First-principles data

* trigonal W₄Se₇Te [P3m1], under biaxial strain of -1% in the (0001) plane: PBE+D3(BJ) volume 20.1 Å3/atom
* tetragonal TaNb₄VN₆ [P4/mmm]: MACE-MPA-0 (machine-learned potential) volume 10.7 Å3/atom